Calculated properties

Task: estimate the r²SCAN+rVV10 result for F-43m ZnTe(100) on R-3m BaNiF6(11-20).
Answer: work of separation 0.682 J/m², shortest distance across 1.95 Å and interface dipole -1.72 eV

Q: What does r²SCAN give for a (111) slab of CaGa4O7 in C2/c?
A: The surface energy is 1.1 J/m².

Q: What does r²SCAN+rVV10 give for Ti5Si4(100) [P4_12_12] on top of PtSe2(0001) [P-3m1]?
A: The work of separation is 1.68 J/m², the shortest distance across is 2.31 Å and the contact potential is -1.05 eV.

Task: estimate the r²SCAN+rVV10 result for R3m BaTiO3(11-20) on R-3c AlF3(10-14).
Answer: work of separation 1.37 J/m², shortest distance across 1.82 Å and interface dipole -3.10 eV

Q: What does dielectric-dependent PBE0 give for 4H-SiC with a Sc2O3 overlayer (remark: a learned potential made the glass)?
A: The calculated insulator gap is 5.78 eV.

Q: What does r²SCAN+rVV10 give for LaYO3(100) [Pnma] on top of GaAs(100) [F-43m]?
A: The work of separation is 1.05 J/m², the shortest distance across is 1.88 Å and the interface dipole is -1.53 eV.

Q: What does r²SCAN with HSE06 band edges give for Ru3Hf on amorphous HfO2 (remark: a learned potential made the glass; doubtful)?
A: The hole barrier is 3.79 eV.

Q: What does r²SCAN+rVV10 with HSE06 band edges give for Fm-3m SrSe(100) on P-4m2 InGaAs2(100) [zincblende (110)]?
A: The valence offset (film less substrate) is -1.17 eV and the conduction offset (film less substrate) is 1.21 eV.

Task: estimate the r²SCAN+rVV10 result for R-3m RbErS2(0001) on Fd-3m Ge(100), fit 2.
Answer: work of separation 0.401 J/m², shortest distance across 3.56 Å and interface dipole -3.29 eV

Q: What does r²SCAN+rVV10 give for Mg(0001) [P6_3/mmc] on top of MoSi2(001) [I4/mmm]?
A: The work of separation is 2.08 J/m², the shortest distance across is 2.58 Å and the contact potential is -0.753 eV.

Q: What does r²SCAN+rVV10 with HSE06 band edges give for Sc2Si2O7(110) [C2/m]/Y2GeO5(20-1) [C2/c]?
A: The valence offset (film less substrate) is -0.580 eV and the conduction offset (film less substrate) is -0.0552 eV.

Task: estimate the r²SCAN+rVV10 with HSE06 band edges result for the TaB2(0001) [P6/mmm]/CaSO4(001) [Cmcm] interface (remark: this method failed a lab check: a barrier's change between two metals on one substrate).
Answer: electron barrier 3.48 eV and hole barrier 4.74 eV

Task: estimate the r²SCAN result for the Cr3Si/GaAs(100) metal-semiconductor junction.
Answer: interface energy 2.12 J/m²

Task: estimate the r²SCAN+rVV10 result for In(001) [I4/mmm] on top of Ir2Si(001) [Pnma].
Answer: work of separation 2.55 J/m², shortest distance across 2.63 Å and contact potential -1.09 eV

Task: estimate the r²SCAN+rVV10 result for Ba2ZrS4(001) [I4/mmm] on top of InP(110) [F-43m].
Answer: work of separation 0.478 J/m², shortest distance across 2.61 Å and interface dipole -1.51 eV

Q: What does r²SCAN+rVV10 with HSE06 band edges give for the WB2(0001) [P6_3/mmc]/CaMg2Bi2(0001) [P-3m1] interface (remark: this method failed a lab check: a barrier's change between two metals on one substrate)?
A: The electron barrier is 0.0287 eV.